Simulation summary

Q: What does HSE06 give for Ba4TiBi4 in P-421c?
A: The calculated least direct gap is 1.42 eV and the calculated band gap with spin-orbit coupling is 1.03 eV.